r²SCAN+rVV10 predicts that the ligand transfer F* + AlCl(CH3)2 → CH3* + AlFCl(CH3), which hands CH3 to a top Y atom (originally bonded to 3 O and 3 F) on fluorinated bixbyite Y2O3(111) with 3.1 F/nm² (in-plane supercell area: 1.94 nm2) (remark: the reagent may bind far more strongly at the surface's O) has a zero-point vibrational energy correction to the adsorption energy before reaction of 0.03 eV.
r²SCAN+rVV10 gives SiH2Cl2/NiO(100), clean surface (molecularly adsorbed at 0.73 per nm²) (remark: no Hubbard U) a slab deformation energy of 0.98 eV, an adsorbate contribution to the deformation energy of 3.19 eV, an interaction energy of the deformed adsorbate and surface of -5.85 eV, an E_c^nl contribution to E_ads of -0.40 eV, a ΔZPVE upon adsorption of 0.03 eV and an ω_max of the adsorbate (harmonic) of 2247 cm^-1.